Computed values

Crystal; Case; Theory; Remark; Result
Si; (Al_Si + Ga_Si) complex, net spin moment: 1 μB for charge -1, 0 μB for charge -2; HSE06 hybrid DFT; "the pair isn't bound at some charges; such values missed their lab check"; emission FWHM at 0 K for hole capture in charge state -2 0.16 eV
amorphous In-Ga oxide (In:Ga = 1:5); hydroxyl's H at interstitial H (charge +1); r2SCAN meta-GGA; "such values missed their lab check, which had only other elements; a learned potential made the glass; some sites include a lasting rearrangement of the glass"; "magnitude of the ²H NQCC C_Q, 9-site average for O–H groups bound through O to 1 In and 1 Ga 0.207 MHz; magnitude of the ²H NQCC C_Q, 4-site average for O–H groups bound through O to 1 In and 2 Ga 0.213 MHz"
a-In–Ga–Zn–O with cation ratio In:Ga:Zn = 4:1:1; "O atom (bonded to 4 In; 2.78 Å from the defect) at an O vacancy holding one H (charge +1; as H on metal; the missing O was bonded to 4 In; nearest metals In at 2.1 Å, In at 2.3 Å, In at 2.5 Å, In at 2.6 Å and Ga at 3.3 Å)"; r2SCAN meta-GGA; "such values missed their lab check; a learned potential made the glass"; "¹⁷O quadrupole coupling C_Q (eQV_zz/h) 1.98 MHz; quadrupolar asymmetry 0.55"
interstitial H at the metastable form of the coincidence interface of RuAl(110) with O-terminated α-quartz SiO2(0001); area per solute 1.26 nm², supercell with 10:6 surface cells, rotation angle 0°, in-plane strains in SiO2 of 1.1% and -1%; RPBE; "the same calculation in r2SCAN missed its lab check; an idealized interface, with no sites tried inside the SiO2; the partner has distorted; the clean interface may be only metastable; the host has moments that may be an artifact; the interface was relaxed in a higher electronic state; the fracture surfaces are metastable; the conductor would break within itself first; the bare oxygen-rich face may have a lower form"; solute-induced change in the work of separation per solute atom in the Rice-Wang model, solute on the RuAl side after fracture (negative = embrittling) -0.06 eV
a-In–Ga–Zn–O with cation ratio In:Ga:Zn = 1:1:2; "H atom (of a hydroxyl; nearest O at 0.968 and 2.42 Å; its O has Zn at 1.98 Å (which has 4 O), In at 2.24 Å (6 O), In at 2.39 Å (6 O)) at interstitial H (charge -1; as a hydroxyl; nearest metals Zn at 2.4 Å, In at 2.6 Å, In at 2.7 Å, Ga at 2.9 Å and Zn at 2.9 Å)"; HSE06 on r²SCAN geometries; "such values missed their lab check, which had only other elements; a learned potential made the glass; it may ionize in a larger cell; metals trap two of the electrons, and in HSE06 such forms are almost never as stable as charge +1; includes a lasting rearrangement of the glass"; "electric quadrupole coupling constant C_Q of the ²H nucleus 0.297 MHz; quadrupolar asymmetry 0.02"
single V adatom on the Rh(100) surface; -; r²SCAN+rVV10; the program warned about an electronic state; "shortest distance to an Rh atom at the transition state of the lowest-barrier hop 2.13 Å; adatom z coordinate at the saddle point of the easiest hop, with the clean surface's topmost atom at z = 0 1.60 Å; Bader charge in the transition state (TS) of the easiest hop 0.94 e; absolute value of the Hirshfeld-projected spin moment on the adatom, easiest-hop TS 1.55 Bohr magnetons"
amorphous oxide of Ga and Zn in the atomic ratio 5:1; "O atom (bonded to 3 Ga; 2.85 Å from the defect) at an O vacancy (charge 0; the missing O was bonded to 3 Ga; nearest metals Ga at 1.5 Å, Ga at 1.7 Å, Ga at 2.9 Å, Ga at 3.0 Å and Zn at 3.5 Å)"; HSE06 on r²SCAN geometries; "such values missed their lab check; a learned potential made the glass"; ¹⁷O quadrupole coupling C_Q (eQV_zz/h) 5.11 MHz
*CHOH → *HCO + *H on the Hf/N-terminated HfN(100) facet; -; rev-vdW-DF2; -; "O-H bond length in the transition state (breaking bond) 1.19 Å; magnitude of the TS imaginary frequency with the slab atoms held fixed 1177 cm^-1; net Bader charge of the adsorbate at the transition state -0.76 e; change in forward activation energy on including zero-point energy -0.11 eV"